We ran transition-state theory on rev-vdW-DF2//r2SCAN+rVV10 on the reaction O-Hf(NEtMe)3* + HCOOH → O-Hf(NEtMe)2(O2CH)* + HNEtMe (co-reactant's ligand exchange; following O-H* + Hf(NEtMe)4 → O-Hf(NEtMe)3* + HNEtMe; the grafted Hf is bonded to one O and one OH of the surface) on low-cristobalite SiO2(101) with 4.9 single silanol groups per square nanometre (1.63 nm² simulation cell) (remark: r2SCAN+rVV10 missed its lab check on barriers; a higher saddle may lie on the way; a lower path may exist; the saddle may be that of another motion) and found that its log10 of the rate of crossing the barrier in s⁻¹ (from the gas at 1 Torr, per free site, 100 °C) is 2.0, its log10 of the rate of crossing the barrier in s⁻¹ (from the gas at 1 Torr, per free site, 200 °C) is 1.6, its log10 of the rate of crossing the barrier in s⁻¹ (from the gas at 1 Torr, per free site, 300 °C) is 1.4, its log10 of the rate of crossing the barrier in s⁻¹ (from the gas at 1 Torr, per free site, 400 °C) is 1.3, its log10 of the rate constant of crossing the barrier in s⁻¹ (from the adsorbed state, 100 °C) is 5.6 and its log10 of the rate constant of crossing the barrier in s⁻¹ (from the adsorbed state, 200 °C) is 7.0.
We ran transition-state theory on rev-vdW-DF2//r2SCAN+rVV10 on the reaction H2O(g) → OH* + H* (dissociative adsorption) at the two atoms of the upper terrace's last dimer (bare Si and bare Si) on clean Si(001)-2×1 with rebonded SB steps (4.73 nm² cell) (remark: r2SCAN+rVV10 missed its lab check on barriers; the steps were kept buckled, though a level form with spins is lower in some methods) and found that its log10 of the rate of crossing the barrier in s⁻¹ (from the gas at 1 Torr, per free site, 600 °C) is 4.5, its log10 of the rate of crossing the barrier in s⁻¹ (from the gas at 1 Torr, per free site, 800 °C) is 4.1, its log10 of the rate of crossing the barrier in s⁻¹ (from the gas at 1 Torr, per free site, 1000 °C) is 3.9, its log10 of the rate constant of crossing the barrier in s⁻¹ (from the adsorbed state, 400 °C) is 10.2, its log10 of the rate constant of crossing the barrier in s⁻¹ (from the adsorbed state, 600 °C) is 10.8 and its log10 of the rate constant of crossing the barrier in s⁻¹ (from the adsorbed state, 800 °C) is 11.2.